ordered Ba0.5Sr0.5NbO3 (Fm-3m) by r²SCAN (remark: doubtful: the cell and its end members may not have kept one structure) => enthalpy of mixing ΔH_mix from the Pm-3m end members BaNbO3 and SrNbO3 4.087 meV atom⁻¹